DFT results

| Compound | Symmetry | Functional | Conduction-band effective mass [m0] |
|---|---|---|---|
| pavonite (AgBi$_3$S$_5$) | - | r²SCAN | 0.34 |
| In$_2$PaI$_4$Cl$_2$ | C2/m, monoclinic | r²SCAN+rVV10 | 5.10 |
| AgCd2AlS4 | I-42m | r²SCAN | 0.22 |
| SrBiS$_2$F | P4/nmm, tetragonal | r²SCAN+rVV10 | 0.20 |